DFT results

Na6AsPSe8 (P-4) by GGA-PBE -> hole conductivity effective mass (directional harmonic mean) 0.821 m0, ΔE_mix vs. P4̄21c Na₃AsSe₄ and P4̄21c Na₃PSe₄ 0.271 meV atom⁻¹
Nb2WMoS8 (Pmm2) by PBE+D3(BJ) -> lattice constant a 3.234 Å, b-axis length 11.94 Å, c lattice constant 5.609 Å